Simulation summary

- alpha-GaN, Li–Mn defect pair (Li(i)–Mn(Ga)), charge +1, spin 2, about C1 symmetry: PBEsol on HSE06 geometries total net spin on gallium atoms 0.15 electrons, total net spin on lithium atoms 0.03 electrons, total net spin on manganese atoms 3.53 electrons, total net spin on nitrogen atoms 0.30 electrons
- rock salt MgO, Li–Ga defect pair (Li(Mg)–Ga(Mg)), charge +1, spin 1/2, about Cs symmetry: HSE06 (remark: HSE06, which gave the structure, may spread the hole too far) total net spin on gallium atoms 0.00 electrons, total net spin on lithium atoms 0.00 electrons, total net spin on magnesium atoms -0.03 electrons, total net spin on oxygen atoms 1.03 electrons
- zinc blende GaP, vacancy–Te defect pair (V(Ga)–Te(P)), charge +1, spin 3/2, about C3v symmetry: r²SCAN on HSE06 geometries (remark: the ground state is unsure) total net spin on gallium atoms 0.25 electrons, total net spin on phosphorus atoms 2.60 electrons, total net spin on tellurium atoms 0.15 electrons
- beta-Ga2O3, Ti–Si defect pair (Ti(Ga)–Si(Ga)), charge +1, spin 1/2, on the Ga site with 4 O at a mean 1.84 Å and the Ga site with 6 O at a mean 2.00 Å, about Cs symmetry: r²SCAN on HSE06 geometries total net spin on gallium atoms 0.04 electrons, total net spin on oxygen atoms 0.09 electrons, total net spin on silicon atoms 0.00 electrons, total net spin on titanium atoms 0.87 electrons